Relaxed structures from a DFT study of an O vacancy near the interface of orthorhombic Hf0.5Zr0.5O2(100) on amorphous Al2O3

They can include metastable forms and reference structures, such as a clean host or a free molecule. Learned potentials proposed many of the starting structures, and made any amorphous part.

A periodic cell (Al108Hf50O361Zr50, charge +2), relaxed in HSE06:
569
Lattice="11.3553 11.343 0 -11.2586 11.343 0 0 0 24.4208" pbc="T T T"
O 2.488 17.167 0.026
O -7.723 8.175 0.1
O 3.653 8.178 0.086
O -6.858 10.754 0.078
O 4.469 10.796 0.119
O -4.226 15.219 0.127
O 7.169 15.337 0.066
O 1.386 3.384 0.168
O -2.686 6.161 0.159
O 6.957 8.507 0.2
O -3.882 8.795 0.154
O -5.029 12.829 0.155
O 6.186 13.008 0.154
O 1.43 14.745 0.182
O 4.755 15.867 0.239
O -2.643 17.493 0.213
O 9.998 10.182 0.292
O -1.248 10.083 0.379
O -2.341 13.523 0.443
O -6.727 15.59 0.396
O -0.174 6.458 0.503
O -9.574 10.905 0.51
O 1.785 10.99 0.53
O 9.001 13.535 0.48
O -0.128 17.872 0.588
Zr -4.864 10.96 0.919
Zr 4.128 6.362 1.001
Zr 6.349 11.174 1.046
Zr -2.443 4.287 1.15
Zr -9.369 12.973 1.129
Zr 1.965 12.979 1.142
Zr 4.201 17.75 1.086
Zr -0.208 8.316 1.21
Zr -2.462 15.601 1.199
Zr -0.152 19.794 1.238
Hf 1.074 5.062 1.401
Hf -3.759 7.242 1.508
Hf -8.049 9.717 1.471
Hf 3.244 9.722 1.454
Hf 5.571 14.437 1.492
Hf 1.136 16.413 1.478
Hf -1.39 11.963 1.562
Hf 9.912 12.011 1.569
Hf -5.727 14.235 1.567
Hf -3.601 18.668 1.599
O 3.815 13.202 1.838
O -7.514 13.075 1.856
O 6.002 6.206 1.971
O 1.538 8.598 2.049
O -3.155 10.979 1.971
O 8.162 10.953 1.976
O -0.647 15.382 2.039
O 1.596 19.898 2.043
O -0.66 4.029 2.064
O -5.364 6.196 2.248
O -1.853 7.949 2.408
O -1.762 19.302 2.436
O 0.42 1.149 2.497
O 2.799 5.655 2.475
O -6.215 10.187 2.453
O 5.068 10.228 2.504
O 0.463 12.505 2.492
O -3.942 14.738 2.597
O 7.361 14.774 2.58
O 2.864 16.99 2.56
O -7.45 7.999 2.733
O 3.865 7.999 2.708
O 6.09 12.576 2.739
O 1.631 3.406 2.779
O -2.929 5.693 2.787
O -5.225 12.538 2.797
O 1.653 14.777 2.807
O -2.886 17.014 2.829
O -0.657 21.61 2.793
O -0.753 10.317 2.863
O 0.384 6.406 3.082
O -4.196 8.561 3.112
O -8.672 10.899 3.12
O 2.643 10.957 3.108
O 7.14 8.578 3.186
O -1.868 13.127 3.201
O 9.444 13.119 3.226
O -6.365 15.326 3.221
O 0.451 17.687 3.158
O 4.934 15.319 3.257
Zr -2.495 9.662 3.726
Zr -0.151 2.908 3.79
Zr 2.117 7.433 3.766
Zr 8.837 9.703 3.754
Zr -6.935 11.946 3.763
Zr 4.373 11.992 3.756
Zr -0.119 14.237 3.786
Zr -4.674 16.469 3.832
Zr 2.166 18.759 3.813
Zr -4.697 5.143 3.878
Hf 3.075 4.09 4.109
Hf -1.41 6.377 4.077
Hf -5.967 8.637 4.103
Hf 5.319 8.673 4.092
Hf -10.497 10.901 4.109
Hf 0.807 10.904 4.105
Hf -3.692 13.177 4.119
Hf 7.601 13.207 4.104
Hf 3.121 15.438 4.145
Hf -1.355 17.699 4.121
O 5.442 6.603 4.608
O 0.962 8.864 4.635
O 7.738 11.136 4.648
O -8.058 13.373 4.635
O 3.227 13.379 4.642
O 0.988 20.2 4.637
O -1.284 4.35 4.664
O -5.851 6.617 4.718
O -3.555 11.117 4.654
O -1.243 15.682 4.674
O 0.159 1.29 5.125
O 2.423 5.832 5.095
O -2.075 8.107 5.086
O -6.604 10.375 5.126
O 4.689 10.406 5.135
O 0.197 12.635 5.124
O -2.03 19.456 5.101
O -4.327 14.908 5.175
O 6.989 14.895 5.202
O 2.466 17.178 5.154
O 1.327 3.553 5.404
O -3.194 5.838 5.38
O -7.746 8.121 5.384
O 3.577 8.127 5.368
O -0.916 10.37 5.439
O 10.369 10.382 5.401
O -5.434 12.634 5.416
O 5.863 12.65 5.389
O 1.366 14.895 5.425
O -3.156 17.183 5.383
O -0.162 6.582 5.803
O -4.667 8.859 5.804
O 6.605 8.859 5.817
O -9.199 11.095 5.819
O 2.1 11.1 5.827
O -2.411 13.385 5.831
O 8.902 13.39 5.828
O -6.916 15.648 5.837
O -0.129 17.922 5.838
O 4.39 15.647 5.865
Zr -2.554 4.096 6.426
Zr 4.231 6.364 6.391
Zr -0.288 8.634 6.405
Zr -4.787 10.895 6.415
Zr 6.508 10.905 6.409
Zr -9.301 13.138 6.414
Zr 2.001 13.134 6.422
Zr -2.515 15.441 6.424
Zr 4.282 17.708 6.43
Zr -0.249 19.98 6.411
Hf 0.967 5.151 6.724
Hf -3.535 7.424 6.725
Hf 3.264 9.701 6.748
Hf -1.275 11.961 6.73
Hf 10.029 11.971 6.729
Hf 1.017 16.484 6.75
Hf -3.492 18.774 6.716
Hf -8.045 9.694 6.754
Hf -5.769 14.224 6.752
Hf 5.545 14.225 6.765
O 6.075 6.27 7.227
O -0.719 3.997 7.304
O -5.219 6.268 7.264
O 1.541 8.6 7.295
O -2.985 10.836 7.326
O 8.322 10.832 7.311
O -7.479 13.073 7.312
O 3.833 13.071 7.311
O -0.681 15.341 7.312
O 1.585 19.934 7.296
O 0.462 1.121 7.727
O 2.74 5.685 7.686
O 0.506 12.46 7.73
O -3.996 14.76 7.75
O 2.791 17.009 7.73
O -1.77 7.958 7.761
O -6.254 10.206 7.801
O 5.055 10.212 7.805
O 7.322 14.761 7.769
O -1.724 19.305 7.766
O -2.849 5.679 7.991
O -7.407 7.96 8.008
O 3.904 7.964 7.997
O -0.655 10.207 8.032
O 6.197 12.5 8.045
O -2.812 17.028 7.983
O -0.603 21.556 8.015
O 1.616 3.402 8.055
O -5.119 12.499 8.056
O 1.66 14.738 8.063
O 0.394 6.301 8.445
O -4.127 8.527 8.454
O 7.179 8.525 8.454
O -8.612 10.819 8.493
O 2.699 10.821 8.493
O -1.846 13.118 8.478
O 9.465 13.117 8.478
O -6.353 15.338 8.485
O 4.963 15.331 8.502
O 0.442 17.644 8.461
Zr -4.668 5.16 9.024
Zr 2.136 7.385 9.006
Zr -4.627 16.507 9.008
Zr 2.178 18.726 9.02
Zr -0.188 2.869 9.054
Zr -2.446 9.711 9.088
Zr 8.857 9.716 9.081
Zr -6.864 11.923 9.058
Zr 4.447 11.925 9.056
Zr -0.146 14.205 9.055
Hf -10.474 10.82 9.298
Hf 0.837 10.809 9.3
Hf 3.111 4.002 9.373
Hf -1.407 6.391 9.358
Hf -5.909 8.575 9.414
Hf 5.393 8.58 9.407
Hf -3.641 13.189 9.42
Hf 7.666 13.195 9.427
Hf 3.158 15.35 9.377
Hf -1.367 17.739 9.355
O -5.917 6.538 9.836
O 5.393 6.542 9.827
O 0.955 8.807 9.921
O 3.267 13.315 9.947
O 0.998 20.159 9.918
O -1.22 4.369 9.997
O -3.572 11.168 9.984
O 7.73 11.17 9.979
O -8.042 13.315 9.953
O -1.178 15.715 9.988
O 2.467 5.737 10.233
O 0.215 1.199 10.297
O 0.261 12.532 10.295
O -4.216 14.938 10.325
O 7.087 14.936 10.35
O 2.504 17.078 10.253
O -1.994 8.115 10.417
O -1.948 19.467 10.415
O -3.226 5.886 10.548
O -6.55 10.334 10.513
O 4.753 10.339 10.514
O -3.183 17.235 10.532
O -0.979 10.425 10.628
O 10.324 10.439 10.622
O 1.323 3.483 10.724
O -7.767 8.063 10.669
O 3.545 8.063 10.667
O -5.506 12.688 10.725
O 5.806 12.691 10.72
O 1.368 14.82 10.718
O -4.518 8.897 11.011
O 6.783 8.898 11.007
O -0.168 6.614 11.174
O -9.182 10.93 11.189
O 2.125 10.923 11.191
O -2.354 13.368 11.154
O 8.956 13.372 11.158
O -6.886 15.585 11.221
O 4.416 15.582 11.238
O -0.127 17.961 11.177
Zr -9.378 12.902 11.536
Zr 1.937 12.899 11.524
Zr 4.111 6.282 11.64
Zr -2.62 15.506 11.633
Zr 4.161 17.625 11.644
Zr -0.189 20.102 11.644
Zr -2.676 4.161 11.658
Zr -0.232 8.75 11.652
Zr -4.776 10.862 11.707
Zr 6.523 10.86 11.704
Hf 0.808 5.056 11.893
Hf 0.868 16.402 11.885
Hf -3.424 7.418 11.964
Hf -3.377 18.765 11.954
Hf -7.905 9.547 12.117
Hf 3.398 9.541 12.123
Hf -1.243 11.943 12.163
Hf 10.061 11.961 12.177
Hf -5.936 14.08 12.211
Hf 5.379 14.071 12.228
O -5.399 6.844 12.349
O 5.912 6.828 12.354
O -0.794 15.458 12.633
O -0.848 4.132 12.656
O 2.362 5.93 12.735
O -2.856 10.668 12.699
O 8.449 10.691 12.708
O 2.414 17.292 12.734
O 1.517 8.538 12.791
O -7.839 13.328 12.768
O 3.471 13.305 12.769
O 1.559 19.888 12.786
O 0.39 1.65 12.93
O 0.447 12.96 12.917
O -4.165 14.744 12.934
O 7.152 14.724 12.962
O -2.988 5.708 13.099
O -1.624 8.08 13.124
O -0.184 10.347 13.112
O -2.921 17.054 13.068
O -1.573 19.437 13.12
O -0.134 21.704 13.102
O -6.094 9.819 13.193
O 5.21 9.791 13.191
O -5.104 12.274 13.22
O 6.155 12.252 13.213
O -7.483 7.726 13.443
O 3.826 7.702 13.439
O -3.911 8.25 13.838
O 7.392 8.274 13.81
O -1.878 1.981 13.902
Al -0.342 2.989 13.945
O 1.368 3.879 13.919
Al -5.671 7.797 13.903
Al 5.64 7.815 13.89
O -8.433 10.449 13.898
O 2.877 10.44 13.909
O -1.828 13.295 13.876
Al -0.271 14.302 13.898
O 1.44 15.219 13.854
Al 2.163 18.518 14.045
Al 2.116 7.168 14.05
Al -2.623 9.505 14.076
Al 8.676 9.515 14.075
O 4.465 15.128 14.149
O -6.842 15.163 14.129
Al 2.897 2.918 14.191
Al 1.205 9.921 14.2
Al 2.941 14.233 14.189
Al 1.253 21.266 14.183
Al -3.363 14.018 14.3
Al 7.966 14.071 14.363
O 0.321 6.38 14.47
O 0.364 17.704 14.473
Al -3.625 5.748 14.742
Al -1.125 7.355 14.736
Al -3.558 17.044 14.702
Al -1.065 18.71 14.72
O -5.379 6.082 14.798
O 5.964 6.078 14.83
Al -4.857 11.666 14.847
Al 6.445 11.671 14.842
Al -7.088 9.945 15
Al 4.215 9.944 15.022
Al 4.49 5.182 15.203
Al 4.53 16.505 15.207
O 1.592 8.431 15.294
O -3.519 10.552 15.256
O 7.779 10.551 15.265
O -3.112 15.438 15.335
O 1.623 19.774 15.282
O -3.224 4.146 15.412
Al 0.962 4.968 15.405
O 2.768 5.819 15.372
O -1.267 9.049 15.395
Al 1.048 16.286 15.376
O 2.811 17.153 15.36
O -1.221 20.405 15.393
O -6.027 8.53 15.499
O 5.278 8.516 15.499
O -4.272 13.163 15.498
O 7.049 13.151 15.495
O -0.385 15.145 15.538
O -0.508 3.883 15.586
O -10.524 10.99 15.623
O 0.782 10.981 15.645
O -8.882 13.458 15.561
O 2.343 13.48 15.562
O -2.381 6.597 15.736
O -2.362 17.965 15.68
O -6.241 11.316 15.809
O 5.063 11.322 15.813
O -8.065 9.929 16.522
O 3.244 9.937 16.546
Al -9.582 12.25 16.493
Al 1.679 12.268 16.529
Al -1.829 15.192 16.53
Al -1.947 4.013 16.648
Al -0.286 9.96 16.582
Al -0.243 21.329 16.568
Al -3.088 10.297 16.948
Al 2.246 19.989 16.938
O 4.451 4.892 16.96
Al 6.124 8.149 17.008
Al -5.19 8.152 17.008
Al 2.209 8.644 16.955
Al 8.21 10.313 16.958
O 4.497 16.241 16.965
O 1.16 5.237 17.225
Al -3.928 13.334 17.187
Al 7.375 13.336 17.189
O 1.222 16.539 17.221
O -2.231 2.348 17.261
O -3.458 8.629 17.329
O 7.872 8.623 17.315
O -2.17 13.615 17.288
O -4.664 6.466 17.44
O -1.493 10.872 17.439
O 9.816 10.927 17.431
Al 2.914 5.67 17.459
Al -6.965 10.992 17.488
Al 4.336 11.006 17.501
Al 2.969 17 17.473
O -4.599 17.813 17.545
Al -2.631 18.237 17.552
O 0.486 1.413 17.727
Al -2.757 6.884 17.668
O -3.97 11.633 17.734
O 3.09 7.385 17.776
O 0.714 9.166 17.815
O 7.348 11.644 17.764
O 0.49 12.711 17.791
O -2.186 16.36 17.778
O 3.097 18.724 17.783
O 0.76 20.536 17.797
O -5.978 9.416 17.947
O 5.364 9.425 17.927
O -8.466 11.969 17.853
O 2.841 12.013 17.859
O -4.753 14.601 17.936
O 6.494 14.568 17.899
Al 5.994 16.203 17.919
O -2.337 5.085 17.995
Al -5.357 16.203 17.952
O -0.88 18.498 18.114
Al -1.18 1.239 18.158
O -0.988 7.148 18.273
Al -1.176 12.477 18.299
Al 0.212 5.855 18.601
Al 0.277 17.212 18.56
O 5.099 11.58 19.047
O -6.202 11.666 19.001
Al -9.623 12.427 19.152
Al 1.691 12.465 19.187
Al 0.03 19.688 19.245
O 3.125 5.342 19.289
Al 0.035 8.333 19.302
O 3.134 16.702 19.314
Al -4.384 11.468 19.436
O 1.214 7.001 19.492
Al 6.946 11.436 19.48
Al -2.257 16.302 19.535
O 1.217 18.355 19.506
Al -6.316 9.212 19.632
Al 5.008 9.252 19.619
O -2.989 17.989 19.628
O 1.669 2.837 19.749
O -3.344 6.812 19.74
Al 3.068 7.25 19.747
O -5.349 16.314 19.748
O 5.9 16.28 19.687
O -1.122 2.091 19.757
O -0.466 4.727 19.771
O 5.037 7.491 19.83
O 3.231 9.206 19.846
O -1.071 13.571 19.769
O 1.704 14.239 19.762
O -0.484 16.181 19.825
Al 3.079 18.585 19.754
O -6.336 7.476 19.883
O -8.101 9.19 19.877
O -10.778 11.17 19.918
O -2.386 11.572 19.922
Al -2.276 5.142 19.958
O 0.534 11.227 19.999
O -1.512 20.294 20.033
O -1.488 8.905 20.147
O 8.782 11.523 20.057
Al 3.041 3.883 20.237
Al 6.462 6.553 20.159
O -3.188 3.697 20.328
O -4.877 10.034 20.344
O -4.399 12.984 20.344
O -6.807 14.18 20.328
O 4.501 14.174 20.326
Al 3.118 15.233 20.257
Al 0.066 3.19 20.399
Al -5.016 6.458 20.355
O 6.464 9.975 20.366
Al -6.866 12.418 20.432
O 6.834 12.973 20.366
Al 0.126 14.62 20.441
O -3.128 15.093 20.376
O -8.531 11.876 20.511
O 2.812 11.915 20.523
Al 4.505 12.422 20.463
Al -4.985 14.71 20.504
Al 6.319 14.723 20.492
Al 10.243 10.607 20.573
Al -2.633 13.332 20.643
Al 8.631 13.315 20.639
Al -9.305 10.224 20.731
Al 2.068 10.258 20.746
Al -1.024 10.581 20.662
O 0.774 20.281 20.94
O 0.805 8.977 20.961
Al -2.416 7.699 21.149
Al -2.608 19.26 21.12
O -1.993 6 21.57
O -4.105 18.308 21.709
O 3.024 7.188 21.761
O 3.035 18.517 21.831
O 2.519 4.289 21.937
O -6.296 11.634 21.945
O 5.074 11.633 21.975
O 2.643 15.609 21.975
O 0.196 2.774 22.117
O -4.932 6.272 22.098
O -3.583 8.701 22.064
Al -5.003 10.316 22.088
Al 6.389 10.31 22.145
O 0.27 14.158 22.142
O 8.022 9.242 22.176
Al 0.27 19.229 22.248
O 10.365 10.768 22.335
O -5.036 14.78 22.319
O 6.282 14.869 22.307
O -1.445 18.669 22.323
O 0.463 6.376 22.431
Al 0.265 8.132 22.399
O -8.618 10.089 22.435
O 2.794 10.098 22.417
O -1.029 10.582 22.413
O -2.49 13.398 22.398
O 8.768 13.388 22.42
O -6.046 8.917 22.529
O 5.311 8.912 22.475
O 0.576 17.497 22.534
Al 2.126 5.918 22.613
Al 2.259 17.19 22.715
Al 3.613 8.548 22.769
Al -7.747 8.563 22.797
Al 1.774 2.978 22.916
O -1.449 8.006 22.9
Al 1.855 14.322 22.938
Al 6.433 7.704 23.133
Al -4.758 7.806 23.118
Al -7.648 11.464 23.094
Al 3.703 11.481 23.108
Al -1.25 6.02 23.288
Al 8.902 10.268 23.277
O -3.866 10.902 23.328
Al -1.132 2.495 23.421
Al -2.461 9.609 23.385
O -8.57 12.915 23.396
O 2.773 12.93 23.41
Al -1.061 13.83 23.423
Al 7.323 13.837 23.44
Al 6.106 16.337 23.419
O 7.343 11.073 23.55
Al -3.858 13.717 23.532
Al -1.089 17.332 23.549
O 5.439 6.301 23.611
Al -5.512 15.928 23.564
O 0.558 20.199 23.696
O -1.285 4.245 23.783
O 0.8 8.953 23.826
Al 0.232 10.69 23.83
O -1.305 15.584 23.768
Al 0.33 22.044 23.765
O -0.161 1.125 24.248
O -0.14 12.455 24.244
O 2.414 5.823 24.339
O -5.383 6.721 24.362
